DFT results

Crystal  Case  Method  Remark  Optical permittivity perpendicular to c  Optical permittivity along c
wz-AlN:Zn,W with 6.25% Zn and 2.08% W as percentages of all cation sites  0 GPa, Al44Zn3WN48 quasirandom supercell, single configuration  r2SCAN+rVV10  this method missed its lab check  4.44  4.72
wz-AlN:Mg,Ti with 16.7% Mg and 16.7% Ti as percentages of all cation sites  (0001) thin film under +2% biaxial strain, one quasirandom Al32Mg8Ti8N48 supercell  r2SCAN  the same calculation in r2SCAN+rVV10 missed its lab check  4.99  5.31
wurtzite Al0.67Sc0.33N with 8.33% Si on the cation sublattice and 8.33% C on the anion sublattice  0 GPa, Al28Sc16Si4C4N44 quasirandom supercell, single configuration  r2SCAN  the same calculation in r2SCAN+rVV10 missed its lab check  5.22  5.53
wurtzite-structure AlN with 8.33% of its cation sites occupied by In  (0001) thin film under +2% biaxial strain, one quasirandom Al44In4N48 supercell  r2SCAN  the same calculation in r2SCAN+rVV10 missed its lab check  4.44  4.58